Computed values

With r2SCAN+rVV10, we obtain for the reaction O-H* + Ru(tmm)(CO)3 → O-Ru(CO)3(tmm·H)* (Ru(tmm)(CO)3 = tricarbonyl(trimethylenemethane)ruthenium) at a full inhibitor layer of 2,2,6,6-tetramethyl-3,5-heptanedione (enol) (bound by Hthd + OH* → C11H19O2* + H2O; 1.4 per nm²), less one molecule per cell, on amorphous SiO2 film surface with an areal OH density of 4.1/nm² (1.45 nm² surface unit cell) (remark: not checked against measurements; one patch of a glass that a learned potential made; the slab has a lower form) an ETS relative to the separated reactants of 0.29 eV, a barrier height measured from the adsorbed state of 1.11 eV, a shift of the transition-state energy by the inhibitor, inhibited less uninhibited surface, each at its best site of 0.13 eV and a reaction energy before product desorption, relative to the separated reactants of -0.94 eV.